## Cs2CeTe3O12 [R-3m]
DFT-r2SCAN results
5p orbital population per Cs atom (occupied states): 6.0
barycentre of the filled part of the Cs 5p band referenced to the valence band edge E_v: -6.06 eV
5d orbital population per Ce atom (occupied states): 1.5
barycentre of the filled part of the Ce 5d band referenced to the valence band edge E_v: -2.89 eV
4f orbital population per Ce atom (occupied states): 0.9
barycentre of the filled part of the Ce 4f band referenced to the valence band edge E_v: -1.19 eV